Compound & Symmetry & System & Method & Remark & Result \\
\hline
Sc-Pt-Zn-Ga compound ScPt$_{2}$Zn$_{2}$Ga$_{2}$ & R-3m & - & DFT (PBEsol) & - & ΔH$_{f}$ -0.67 eV atom⁻¹ \\
Np-Pt compound NpPt & Cmcm & (010)-oriented surface, 20.6 Å film & DFT (PBEsol) & - & average DOS within approximately ±0.2 eV of the Fermi level 3.833 states/eV per atom; spin polarisation near the Fermi level 84.54 %; maximum atom-resolved spin moment 3.627 μ_B \\
Sc-Ru-Al compound Sc$_{3}$Ru$_{2}$Al & P4/mmm & - & HISS & - & average DOS within approximately ±0.2 eV of the Fermi level 0.360 states/eV per atom \\
W2VReS8 & Pmm2 & neutral V-on-W antisite (site 1 of 2), 24-atom cell, from the pure elements & DFT (LDA) & doubtful: it includes the strain energy of another functional's geometry & E$_{f}$ -0.16 eV \\
Hf$_{6}$In$_{2}$N (hafnium indium nitride) & P-3m1 & (0001)-oriented surface, 10.2 Å film & HISS & doubtful: it includes the strain energy of another functional's geometry & surface formation energy 1.91 J m⁻² \\
YPd2Sb & - & (11-20) film, about 11 Å thick (on the ordered crystal's own axes), with Ag for the outermost Pd & DFT (PBEsol) & - & average DOS within approximately ±0.2 eV of the Fermi level 0.502 states/eV per atom \\
BaNb$_{6}$ZnO$_{9}$ (barium niobium zinc oxide) & I2$_{1}$2$_{1}$2$_{1}$ & far pair & HSE12s & - & average DOS within approximately ±0.4 eV of the Fermi level 0.261 states/eV per atom \\
Ti$_{2}$ZrMoSe$_{8}$ (titanium zirconium molybdenum selenide) & C2/m & sheet, 1 layer & hybrid DFT (HSE06) & - & magnetization M 0.18 Bohr magnetons per atom \\
LaAg6Al2 & P4/mmm & Ge substituting for Al, 1 in 8 & hybrid DFT (HSE06) & - & average DOS within approximately ±0.4 eV of the Fermi level 0.357 states/eV per atom \\
NiSbAs & Pmn21 & - & DFT (r2SCAN) & - & average DOS within approximately ±0.2 eV of the Fermi level 0.385 states/eV per atom \\
Sn$_{3}$ZnO$_{4}$ (tin zinc oxide) & Amm2 & sheet, 1 layer & rVV10 & - & cleavage energy E$_{cl}$ 0.42 J m⁻² \\
CrCsP$_{2}$S$_{7}$ & C2 & substitutional As impurity at the S site (site 1 of 4), 1 in 28 & DFT (r2SCAN) & - & energy of substitution 1.57 eV \\